An O atom (in CHO; bonded to C, and to Ge of the surface) of reacted CO (turned into CHO2 (with OH from the slab, on Ge)) on Ge(100)-(2×1) with every dimer capped by one OH and one H, the OH groups aligned on one side of the row (adsorbed at a surface density of 0.78 × 10¹⁴ per cm²) was studied in PBEsol ΔSCF on r²SCAN+rVV10 geometries (remark: other products may be lower), where its BE(O 1s) relative to E_vac of the surface prior to adsorption (single-line experimental calibration) equals 537.14 eV.

A surface O atom (bonded to 3 Ru, and to Hf of the adsorbate; 0.3 Å above the adsorbate-free surface's top heavy atom) beside reacted Hf(MeCp)2Me(OMe) (split into C13H17HfO (on O) and CH3 (on Ru)) on (2×2)-O/Ru(0001) (0.25 ML, hcp hollow) (adsorbed at a surface density of 0.57 × 10¹⁴ per cm²) was studied in PBEsol ΔSCF on r²SCAN+rVV10 geometries (remark: its lab check passed, but had no case like this; other products may be lower), where its O 1s core-level binding energy relative to EF (calibrated against one experimental peak) equals 530.77 eV.

Within PBEsol ΔSCF on r²SCAN+rVV10 geometries, a surface O atom (bonded to 3 La, and to Hf of the adsorbate; 0.4 Å above the adsorbate-free surface's top heavy atom) beside intact adsorbed HfCl4 on hexagonal La2O3 with a bare (0001) surface (adsorbed at a surface density of 0.83 × 10¹⁴ per cm²) (remark: its lab check passed, but had no case like this; a little less sure, as it converged slowly) is found to have a BE(O 1s) relative to E_vac of the surface prior to adsorption (single-line experimental calibration) of 535.21 eV.

An O atom (in C12H10Co2O6; bonded to C; one of 3 alike) of reacted dicobalt hexacarbonyl tert-butylacetylene (rearranged) on bare m-HfO2(-111) surface (adsorbed at a surface density of 0.76 × 10¹⁴ per cm²) was studied in HSE06 ΔSCF on r²SCAN+rVV10 geometries (remark: its lab check passed, but had no case like this; other products may be lower; less sure, as electrons probably drifted into a level that the hole pulls down), where its BE(O 1s) relative to E_vac of the surface prior to adsorption (single-line experimental calibration) equals 539.62 eV and its binding energy offset of the oxygen 1s photoemission peak from the substrate's own peak equals 4.14 eV.